Calculated properties

RPBE on r2SCAN geometries gives vacancy-mediated migration of scandium in WSi2 in I4/mmm (on W's site, paired with a vacancy of W) (remark: not checked against measurements; may not be converged with the cell's size) a vacancy–solute binding energy, positive for attraction of 0.12 eV. optB86b-vdW on r2SCAN geometries predicts that vacancy-mediated migration of iron in RhAl in Pm-3m (on Rh's site, paired with a vacancy of Rh) (remark: not checked against measurements) has a vacancy–solute binding energy, positive for attraction of -0.08 eV. RPBE on r2SCAN geometries gives vacancy-mediated migration of germanium in RuTi in Pm-3m (on Ru's site, paired with a vacancy of Ru) (remark: not checked against measurements) a vacancy–solute binding energy, positive for attraction of 0.24 eV. RPBE on r2SCAN geometries gives vacancy-mediated migration of iridium in NbC in Fm-3m (on C's site, paired with a vacancy of C) (remark: not checked against measurements; the ideal crystal is unstable in this method) a vacancy–solute binding energy, positive for attraction of 0.03 eV. optB86b-vdW on r2SCAN geometries predicts that Ta migration by the vacancy mechanism in IrAl in Pm-3m (on Ir's site, paired with a vacancy of Ir) (remark: not checked against measurements) has a vacancy–solute binding energy, positive for attraction of 0.00 eV. RPBE on r2SCAN geometries gives vacancy-mediated migration of molybdenum in TiAl3 in I4/mmm (starting from Mo on Al's site and a vacancy of Al, whose lowest pair has Mo moved to Ti's site) (remark: not checked against measurements; a lower, disordered structure isn't counted; the host rearranges differently round the pair and the lone vacancy) a vacancy–solute binding energy, positive for attraction of 0.76 eV. r2SCAN predicts that Ca migration by the vacancy mechanism in AuAl2 in Fm-3m (on Al's site, paired with a vacancy of Al) (remark: not checked against measurements; may not be converged with the cell's size) has a vacancy–solute binding energy, positive for attraction of 0.75 eV. RPBE on r2SCAN geometries gives vacancy-mediated migration of cadmium in HfN in Fm-3m (on N's site, paired with a vacancy of N) (remark: not checked against measurements) a vacancy–solute binding energy, positive for attraction of 0.25 eV.